Computed values

Q: What does r²SCAN+rVV10 give for a lone H2O molecule on substrate-free graphene with a C6 ring vacancy whose 6 perimeter carbon sites are occupied by oxygen (at the penetration transition state)?
A: The maximum guest harmonic frequency in the rigid-sheet approximation is 3911 cm-1, the 2nd highest harmonic vibrational frequency of the guest (sheet fixed) is 3828 cm-1, the fixed-sheet ν̃_harm of the 3rd highest guest mode is 1615 cm-1, the 4th highest harmonic frequency from the guest-only partial Hessian is 424 cm-1, the 5th highest harmonic frequency from the guest-only partial Hessian is 401 cm-1 and the 6th highest harmonic frequency from the guest-only partial Hessian is 312 cm-1.

Task: estimate the r²SCAN+rVV10 result for a single H2O molecule on a free-standing h-BN monolayer with a pore formed by removing one six-membered ring and passivating each of the 6 edge atoms with one H (at the penetration transition state).
Answer: 7th highest harmonic frequency from the guest-only partial Hessian 276 cm-1 and 8th highest harmonic frequency from the guest-only partial Hessian 248 cm-1

Task: estimate the r²SCAN+rVV10 result for one He atom on free-standing graphene with a six-atom hole (one ring) whose 6 rim atoms each carry one H (at the penetration transition state).
Answer: maximum guest harmonic frequency in the rigid-sheet approximation 454 cm-1, 2nd highest harmonic vibrational frequency of the guest (sheet fixed) 433 cm-1 and ν_imag along the path (sheet atoms frozen) 250 cm-1